Calculated properties

We ran r2SCAN on InTaSe2 [P-6m2] and found that its mean interband ε2 from 800 to 2500 nm is 18.